Computed values

DFT-r2SCAN predicts that a Ga atom (bonded to 4 O; 3.84 Å from the defect) at an O vacancy holding one H (charge +1; as H on metal; the missing O was bonded to 2 In and 1 Ga; nearest metals In at 2.1 Å, In at 2.2 Å, Ga at 2.9 Å, Zn at 3.8 Å and Zn at 4.1 Å) in low-density non-crystalline InGaZnO₄ (mass density 5.53 g/cm³) (remark: not checked against measurements; a learned potential made the glass; without the cell's charged background, about 0.2 eV higher per unit of positive charge; with the core hole its sign may differ) has an initial-state Ga 1s binding-energy shift (relative to its element's mean in the defect-free film) of 0.26 eV and an initial-state Ga 1s binding-energy shift (relative to the same atom without the defect) of -0.01 eV.